Simulation summary

## KTaF6 (potassium hexafluorotantalate) [Fm-3m]
LDA results
energy relative to the R-3 structure: 0.00 meV/atom

## MgGeO3 [P21/m]
LDA results
remark: doubtful: it includes the strain energy of another functional's geometry
energy relative to the R-3 structure: 117.5 meV/atom

## CaSnO3 [Imma]
rigid-ion Morse (force field) results
energy relative to the R-3 structure: -79.84 meV/atom